formula  case  functional  remark  log10 of the pre-exponential factor for the reaction from the adsorbed state in s⁻¹ at 250 °C  log10 k_fwd (k_fwd in s⁻¹, adsorbed reactant) at 250 °C
bare W(110)  reaction PhSH → S* + C6H5* + H* (in which further bonds part too; PhSH = benzenethiol), 1.13 nm² cell, gas at 10 Pa  transition-state theory on r2SCAN+rVV10  this method missed its lab check on sticking probabilities; a lower path may exist; with estimated vibrations  13.0  7.8
methylated amorphous SiO2 (a model of SiOCH), with 2.8 Si-CH3 and 1.4 OH per nm², carrying the product of O-H* + RuCp2 → O-Ru(C5H5)* + CpH  reaction Ru(C5H5)* + H2 → RuH(C5H5)* + H* (with that H on an atom that held the fragment), at a gas pressure of 10 Pa, in a 1.45 nm² simulation cell  transition-state theory on r2SCAN+rVV10  not checked against measurements; one patch of a glass that a learned potential made; the slab may have a lower form  13.1  4.3
a-Si3N4 surface bearing 4.3 NH2 groups and 4.3 NH groups per nm²  reaction N-[C4H8O]* + HfCp2Me2 → N-Hf(C5H5)2Me* + [C4H8O]Me* (HfCp2Me2 = bis(cyclopentadienyl)dimethylhafnium) at a full inhibitor layer of butanal (bound by butanal → C4H8O*; 0.9 per nm²), at a gas pressure of 10 Pa, in a 1.16 nm² simulation cell  transition-state theory on r2SCAN+rVV10  not checked against measurements; a structure isn't fully relaxed; from a constrained structure, not a true saddle; its edge-sharing tetrahedra may be unusually reactive; one patch of a glass that a learned potential made; the slab has a lower form; with estimated vibrations  10.9  -33.2
Ru(0001) (clean surface)  reaction [C5H7O2]* + Ru(chd)(CO)3 → [C5H7O2]Ru(chd)(CO)2* + CO (Ru(chd)(CO)3 = tricarbonyl(1,3-cyclohexadiene)ruthenium) at a full inhibitor layer of acetylacetone (enol) (bound by Hacac → C5H7O2* + ½ H2; 2.5 per nm²), at a gas pressure of 10 Pa, in a 1.57 nm² simulation cell  transition-state theory on r2SCAN+rVV10  not checked against measurements; an unconfirmed saddle; with estimated vibrations  10.2  -7.2